Simulation summary

full matrix elements in PBEsol, on HSE06's bands predicts that GaSiAsSe (R3m) (carriers: holes) has a hole mobility from full matrix elements of 320 cm²/(V s).
full matrix elements in PBEsol, on HSE06's bands gives YAgS<sub>2</sub> (P3m1, #156) (carriers: holes) a hole mobility from full matrix elements of 13 cm²/(V s).
full matrix elements in PBEsol, on HSE06's bands predicts that VBO<sub>4</sub> (I4<sub>1</sub>/amd, #141) (carriers: holes) has a hole mobility from full matrix elements of 50 cm²/(V s).
full matrix elements in PBEsol, on HSE06's bands predicts that Cu<sub>3</sub>TaTe<sub>4</sub> (P-43m, #215) (carriers: holes) has a hole mobility from full matrix elements of 550 cm²/(V s).